At the DFT-PBEsol level, the (101̄0) surface plane of N3 Ta1 W2 (P6̄2c, No. 190) (film thickness 4.3 Å) shows a work function of 4.1 eV.

At the DFT-r2SCAN level, the (010) surface plane of Nb1 W1 (Cmmm, No. 65) (film thickness 6.8 Å) shows a work function of 4.8 eV.

At the DFT-PBE level, FeB-type hafnium monosilicide shows a density of states within about 0.4 eV of the Fermi level of 0.286 states/eV per atom.

At the DFT-PBE level, a slab cut parallel to the (100) plane of titanium monosilicide (roughly 11 Å in thickness, outermost Ti sites occupied by Nb) shows a work function of 3.9 eV.

According to r²SCAN+D3(BJ)-ATM, the (010) surface plane of hafnium silicate (Cmmm, No. 65) (film thickness 6.5 Å) has an ionization energy of 7.6 eV.

At the DFT (LDA) level, the (001) surface plane of rocksalt titanium nitride (film thickness 8.5 Å) shows a density of states within about 0.2 eV of the Fermi level of 0.571 states/eV per atom.

At the DFT-PBE level, the neutral Pt_{Pd} defect in Pd1 Pt1 Si2 (P2₁/m, No. 11) (supercell of 32 atoms) shows a density of states within about 0.4 eV of the Fermi level of 0.272 states/eV per atom.

According to DFT-PBE, the (100) surface of RuNi7Si4 (C2/m) (10.1 Å film) has a work function of 4.3 eV.

At the SevenNet-0 (machine-learned potential) level, Ag8 Ga1 Li4 Zn3 (Pm3̄m, No. 221) shows a shear modulus (Hill average) of 10.15 GPa, a Young's modulus (Hill average) of 29.02 GPa, a highest zone-centre vibration of the computed cell of 281.7 cm⁻¹, an energy of mixing from LiAg2Ga and LiAg2Zn in the Fm-3m structure of -3.488 meV/atom and a Poisson's ratio (Hill average) of 0.429.

At the DFT (LDA) level, the (112̄0) surface plane of Cd5 S1 Te4 (R3m, No. 160) (film thickness 6.7 Å) shows a mean distance to the nearest neighbour of 2.658 Å, a distance between the film's outermost nuclei of 4.995 Å and a shortest distance between two atoms of 2.438 Å.

At the PBE+D3(BJ) level, a nanosheet of Bi3 S4 Sb3 Se5 shows a hole mass (harmonic mean over directions) of 1.250 m_e.

According to DFT-r2SCAN, the Sb_{Si} defect in pyrite-type silicon diphosphide (Pa3̄, No. 205) (1 in every 8 substituted) has a density of states within about 0.4 eV of the Fermi level of 0.114 states/eV per atom.

At the DFT-PBEsol level, the (100) surface plane of Ni1 Pt1 Si2 (Pmn2₁, No. 31) (film thickness 7.0 Å) shows a mean distance to the nearest neighbour of 2.302 Å, a distance between the film's outermost nuclei of 5.275 Å and a shortest distance between two atoms of 2.228 Å.

According to DFT-PBE, Ge2 Si6 Ta3 Ti1 (C2, No. 5) has a formation energy of -0.4 eV/atom.

According to DFT-PBEsol, Ge1 Ni2 Si1 Ti2 (Pmn2₁, No. 31) (remark: doubtful: it includes the strain energy of another functional's geometry) has a formation energy of -0.8 eV/atom.

At the PBE+D3(BJ) level, a nanosheet of paraguanajuatite (bismuth selenide) (3-layer) shows an ionization energy of 5.5 eV.